At the HSE level, S on O's site next to Sn on Hf's site in monoclinic HfO2 in P21/c (charge +1, spin 1/2, on the O site with 3 Hf at a mean 2.08 Å, about C1 symmetry, nucleus: O with 3 Hf at 2.08 to 2.14 Å, 2.97 Å from the atom with the most spin) (remark: this charge is never the stable one) shows a ¹⁷O principal hyperfine coupling constant (smallest in magnitude) of -2.31 MHz, a ¹⁷O principal hyperfine coupling constant (middle by magnitude) of -2.36 MHz, a ¹⁷O A-tensor eigenvalue of largest magnitude of -16.3 MHz and a core-polarization contribution to the ¹⁷O isotropic hyperfine coupling constant of 3.74 MHz. According to HSE, a complex of a Sr-on-Hf substitution and a Ta-on-Hf substitution in Hf1 O4 Zr1 in Pc, monoclinic (polar orthorhombic phase, Hf and Zr in alternate (001) planes, charge 0, spin 1/2, about C1 symmetry, nucleus: O with 1 Hf at 2.08 Å, 1 O at 2.08 Å, 1 Zr at 2.10 Å and 1 Sr at 2.33 Å, with the most spin) (remark: this charge is never the stable one) has a ¹⁷O principal hyperfine coupling constant (smallest in magnitude) of 40.6 MHz, a ¹⁷O principal hyperfine coupling constant (middle by magnitude) of 41.7 MHz, a ¹⁷O A-tensor eigenvalue of largest magnitude of -248 MHz and a core-polarization contribution to the ¹⁷O isotropic hyperfine coupling constant of 82.8 MHz. According to HSE, a complex of a Ge-on-Zr substitution and a Nb-on-Zr substitution in monoclinic ZrO₂ (charge -2, spin 1/2, about C1 symmetry, nucleus: O with 1 Nb at 2.02 Å and 2 Zr at 2.11 to 2.16 Å, 2.02 Å from the atom with the most spin) has a ¹⁷O principal hyperfine coupling constant (smallest in magnitude) of -4.58 MHz, a ¹⁷O principal hyperfine coupling constant (middle by magnitude) of 6.20 MHz, a ¹⁷O A-tensor eigenvalue of largest magnitude of 8.55 MHz and a core-polarization contribution to the ¹⁷O isotropic hyperfine coupling constant of 1.04 MHz. According to HSE, a vacancy of Al next to interstitial H in theta-Al2O3 in C2/m (charge +1, spin 3/2, on the Al site with 4 O at a mean 1.77 Å, about Cs symmetry, nucleus: O with 3 Al at 1.75 to 1.85 Å, 2.65 Å from the atom with the most spin, mean of 2 alike) has a ¹⁷O principal hyperfine coupling constant (smallest in magnitude) of -0.66 MHz, a ¹⁷O principal hyperfine coupling constant (middle by magnitude) of -1.17 MHz, a ¹⁷O A-tensor eigenvalue of largest magnitude of -6.03 MHz and a core-polarization contribution to the ¹⁷O isotropic hyperfine coupling constant of 1.42 MHz. According to HSE, a complex of an Al-on-Si substitution and a Li interstitial defect in α-quartz SiO₂ (charge -1, spin 1/2, about C1 symmetry, nucleus: O with 2 Si at 1.60 to 1.67 Å, 1.67 Å from the atom with the most spin) (remark: this charge is never the stable one) has a ¹⁷O principal hyperfine coupling constant (smallest in magnitude) of -82.7 MHz, a ¹⁷O principal hyperfine coupling constant (middle by magnitude) of -84.3 MHz, a ¹⁷O A-tensor eigenvalue of largest magnitude of -128 MHz and a core-polarization contribution to the ¹⁷O isotropic hyperfine coupling constant of 10.2 MHz. According to HSE, an Ir-on-Zn substitution in wurtzite ZnO (charge +2, spin 1/2, about Cs symmetry, nucleus: O with 1 Ir at 1.92 Å and 3 Zn at 2.03 to 2.11 Å, 1.92 Å from the atom with the most spin) (remark: sensitive to the k-mesh) has a ¹⁷O principal hyperfine coupling constant (smallest in magnitude) of -6.35 MHz, a ¹⁷O principal hyperfine coupling constant (middle by magnitude) of -9.75 MHz, a ¹⁷O A-tensor eigenvalue of largest magnitude of -57.4 MHz and a core-polarization contribution to the ¹⁷O isotropic hyperfine coupling constant of 11.2 MHz. At the HSE level, B on Mg's site next to Ti on Mg's site in MgO in Fm-3m (charge +2, spin 1/2, about C1 symmetry, nucleus: O with 5 Mg at 2.09 to 2.14 Å and 1 Ti at 2.15 Å, 2.15 Å from the atom with the most spin) shows a ¹⁷O principal hyperfine coupling constant (smallest in magnitude) of 3.41 MHz, a ¹⁷O principal hyperfine coupling constant (middle by magnitude) of 3.74 MHz, a ¹⁷O A-tensor eigenvalue of largest magnitude of -3.89 MHz and a core-polarization contribution to the ¹⁷O isotropic hyperfine coupling constant of 0.91 MHz. At the HSE level, a complex of a N-on-O substitution and a Ti-on-Hf substitution in hafnon (HfSiO₄) (charge 0, spin 1/2, about Cs symmetry, nucleus: O with 1 Si at 1.62 Å and 2 Hf at 2.11 to 2.26 Å, 2.84 Å from the atom with the most spin, mean of 2 alike) shows a ¹⁷O principal hyperfine coupling constant (smallest in magnitude) of 0.52 MHz, a ¹⁷O principal hyperfine coupling constant (middle by magnitude) of 0.64 MHz, a ¹⁷O A-tensor eigenvalue of largest magnitude of -6.64 MHz and a core-polarization contribution to the ¹⁷O isotropic hyperfine coupling constant of 1.71 MHz. According to HSE, Si on Y's site next to a vacancy of O in cubic Y2O3 in Ia-3 (charge +2, spin 1/2, on the Y site with 6 O at a mean 2.28 Å, about C1 symmetry, nucleus: O with 4 Y at 2.19 to 2.34 Å, 2.19 Å from the atom with the most spin) has a ¹⁷O principal hyperfine coupling constant (smallest in magnitude) of -14.6 MHz, a ¹⁷O principal hyperfine coupling constant (middle by magnitude) of -15.5 MHz, a ¹⁷O A-tensor eigenvalue of largest magnitude of -28.9 MHz and a core-polarization contribution to the ¹⁷O isotropic hyperfine coupling constant of 3.18 MHz. At the HSE level, an Os-on-Ge substitution in rutile GeO₂ in P4₂/mnm, tetragonal (charge +1, spin 3/2, about D2h symmetry, nucleus: O with 3 Ge at 1.88 to 1.90 Å, 3.92 Å from the atom with the most spin, mean of 8 alike) (remark: the ground state is unsure) shows a ¹⁷O principal hyperfine coupling constant (smallest in magnitude) of -0.32 MHz, a ¹⁷O principal hyperfine coupling constant (middle by magnitude) of -0.35 MHz, a ¹⁷O A-tensor eigenvalue of largest magnitude of -1.37 MHz and a core-polarization contribution to the ¹⁷O isotropic hyperfine coupling constant of 0.16 MHz. According to HSE, a Pd-on-Sn substitution in rutile SnO₂ in P4₂/mnm, tetragonal (charge +1, spin 1/2, about C2v symmetry, nucleus: O with 1 Pd at 1.95 Å and 2 Sn at 2.27 Å, with the most spin) has a ¹⁷O principal hyperfine coupling constant (smallest in magnitude) of 54.9 MHz, a ¹⁷O principal hyperfine coupling constant (middle by magnitude) of 60.2 MHz, a ¹⁷O A-tensor eigenvalue of largest magnitude of -289 MHz and a core-polarization contribution to the ¹⁷O isotropic hyperfine coupling constant of 103 MHz. At the HSE level, a complex of a Ga-on-Zn antisite defect and a Li-on-Zn substitution in Ga1 In1 O4 Zn1 in P2/m, monoclinic (Ga and Zn ordered in rows, charge +1, spin 1/2, about C1 symmetry, nucleus: O with 1 Ga at 1.92 Å, 1 Li at 2.01 Å and 1 Zn at 2.04 Å, with the most spin) shows a ¹⁷O principal hyperfine coupling constant (smallest in magnitude) of 76.0 MHz, a ¹⁷O principal hyperfine coupling constant (middle by magnitude) of 77.6 MHz, a ¹⁷O A-tensor eigenvalue of largest magnitude of -304 MHz and a core-polarization contribution to the ¹⁷O isotropic hyperfine coupling constant of 108 MHz. At the HSE level, Mo on Ti's site in tetragonal SrTiO3 in I4/mcm (charge -1, spin 3/2, about C4h symmetry, nucleus: O with 1 Ti at 1.88 Å, 1 Mo at 2.02 Å and 4 Sr at 2.78 to 2.80 Å, 2.02 Å from the atom with the most spin, mean of 6 alike) (remark: some of the distortion may be the host's own) shows a ¹⁷O principal hyperfine coupling constant (smallest in magnitude) of 2.77 MHz, a ¹⁷O principal hyperfine coupling constant (middle by magnitude) of 2.83 MHz, a ¹⁷O A-tensor eigenvalue of largest magnitude of 4.22 MHz and a core-polarization contribution to the ¹⁷O isotropic hyperfine coupling constant of -0.03 MHz. At the HSE level, a complex of a F-on-O substitution and a Hf-on-La substitution in hexagonal La₂O₃ in P3̄m1, trigonal (charge -1, spin 1/2, on the O site with 6 La at a mean 2.73 Å, about C1 symmetry, nucleus: O with 4 La at 2.32 to 2.39 Å, 2.37 Å from the atom with the most spin) (remark: the cell is far too small for this state) shows a ¹⁷O principal hyperfine coupling constant (smallest in magnitude) of 1.36 MHz, a ¹⁷O principal hyperfine coupling constant (middle by magnitude) of 1.53 MHz, a ¹⁷O A-tensor eigenvalue of largest magnitude of -10.3 MHz and a core-polarization contribution to the ¹⁷O isotropic hyperfine coupling constant of 2.80 MHz.